Fe4STe3 [P4mm], +4.5% biaxial strain in the (001) plane, other dimensions held
functional: DFT-LDA
calculated E_gap: 0.00 eV

stannite-type Cu₂CdSnTe₄
functional: vdW-DF-cx
calculated E_gap: 0.00 eV

M-Nb2O5 [I4/mmm], -2% uniaxial strain along [110]
functional: DFT (PBEsol)
calculated E_gap: 1.19 eV
observed: unstrained Nb2O5 (phase not stated): band gap = 3.4 eV (approximate)

HgAsSb [P3m1], -1% biaxial strain in the (0001) plane
functional: HSE06 hybrid DFT
calculated E_gap: 0.00 eV